hafnium copper germanide (HfCuGe2) in No. 129, (101) slab, film 6.9 angstroms in thickness by LDA → work function 5.08 eV
gallium phosphide (GaP) in No. 166, (0001) slab, film 12.7 angstroms in thickness by r²SCAN → work function 4.61 eV [expt.: GaP (F-43m): work function 4.7 eV]
Cu2InSn in Pmmn, (001) surface, 7.1 Å film by r²SCAN (remark: doubtful) → work function 3.94 eV
tantalum niobium carbide (Ta4NbC5), (001)-oriented film, thickness ≈ 9 Å, Hf substituted for the outermost Ta by r²SCAN → work function 3.28 eV
(010)-oriented Mo2P3As surface in No. 8, film 7.9 angstroms in thickness by GGA-PBEsol → work function 4.41 eV
Mg3Au2In in P4/mmm, (110) surface, 9.4 Å film by LDA → work function 3.91 eV
barium scandium iridium oxide (BaScIrO6) in No. 149, (11-20) slab, film 8.0 angstroms in thickness by r²SCAN → work function 6.08 eV
barium palladium arsenide (BaPdAs) in No. 187, (11-20) slab, film 4.3 angstroms in thickness by HSE06 → work function 3.69 eV
copper titanium germanide (CuTiGe) in No. 62, (010) slab, film 7.6 angstroms in thickness by r²SCAN → work function 4.37 eV
Ca2PdAu, (010) film, about 9 Å thick (on the ordered crystal's own axes), with Pt for the outermost Au by HISS+SOC → work function 3.05 eV
cobalt titanium silicide (CoTi2Si2) in No. 127, (100) slab, film 8.8 angstroms in thickness by r²SCAN → work function 4.11 eV
AgCu4Zn5 intermetallic in No. 123, (110) slab, film 6.0 angstroms in thickness by r²SCAN → work function 4.56 eV